r2SCAN with HSE06 band edges gives Al-site vanadium in ordered Sc₀.₁₂₅Al₀.₈₇₅N (Cm, monoclinic) (atomically ordered alloy, substitution at the 2a Wyckoff site, 4 neighbouring N atoms, average site–N distance 1.91 Å) (remark: less sure for a partly filled d or f shell; the host's gap may be too narrow; this method missed its lab check) a (1+/2+) charge transition level above the VBM of 1.82 eV, a (1+/2+) charge transition level below the CBM of 3.53 eV, a (0/1+) charge transition level above the VBM of 2.76 eV, a (0/1+) charge transition level below the CBM of 2.59 eV, a (1−/0) charge transition level above the VBM of 4.34 eV and a (1−/0) charge transition level below the CBM of 1.01 eV.
HSE06 gives Al on Si's site next to O on C's site in 4H-SiC (P63mc) (in its lowest form at each charge) (remark: not checked against measurements) a (0/1+) charge transition level above the VBM of 2.57 eV, a rate of change with pressure of ET − EV for the (+1/0) level of 20 meV/GPa and a pressure coefficient of EC − ε(+1/0) of -18 meV/GPa.
HISS gives Si-site Ag (Ag_{Si}) in zinc-blende Si₀.₅Ge₀.₅ (F4̄3m, cubic) (chemically ordered alloy, total spin moment of 1 μ_B in the 0 charge state and 2 μ_B in the -1 charge state) (remark: the spin is unsure; this method missed its lab check) a (1−/0) charge transition level above the VBM of 0.64 eV and a (1−/0) charge transition level below the CBM of 0.71 eV.
DD-PBE0 on r2SCAN geometries predicts that an extra Ir atom in porous organosilicate glass (SiCOH) with two methyl groups to three Si (mean over cells' lowest sites) (remark: not checked against measurements; the glass is a bond-switching model; this method may prefer other sites) has a (1+/2+) charge transition level above the VBM of 2.38 eV.
HSE06 gives O-site N (N_{O}) in o-hafnium dioxide (Pca2₁, orthorhombic) (O sublattice position coordinated by 3 Hf atoms, mean separation 2.10 Å, total spin magnetization 1 μB (charge state +2), 0 μB (charge state +1), metastable state of the +1 defect) a (1+/2+) charge transition level above the VBM of 2.10 eV and a (1+/2+) charge transition level below the CBM of 3.99 eV.
HSE06 predicts that N-site C complexed with the Al vacancy (C_{N}–V_{Al}) in wurtzite aluminium nitride (P6₃mc, hexagonal) (N↑ − N↓ equivalent to 1 μB at q = +3 and 0 μB at q = +2) (remark: it has rearranged away from the named sites; the same atoms are lower as another defect; an unsure charge correction) has a (2+/3+) charge transition level above the VBM of 0.93 eV and a (2+/3+) charge transition level below the CBM of 4.66 eV.
r²SCAN predicts that O-site C complexed with the K interstitial (C_{O}–Kᵢ) in α-quartz silicon dioxide (N↑ − N↓ equivalent to 2 μB at q = +1 and 1 μB at q = 0, higher-lying local minimum at q = +1) (remark: this method missed its lab check) has a (0/1+) charge transition level above the VBM of 1.30 eV and a (0/1+) charge transition level below the CBM of 5.30 eV.
dielectric-dependent range-separated hybrid r2SCAN gives free-standing TiS₃ monolayer with an Ti adatom (remark: depends on the cell's size; the same atoms are lower as another defect; such values missed their lab check) a (0/1+) charge transition level above the VBM of 0.76 eV, a (0/1+) charge transition level below the CBM of 0.74 eV and an ε(+1/0) − E_vac of -5.27 eV.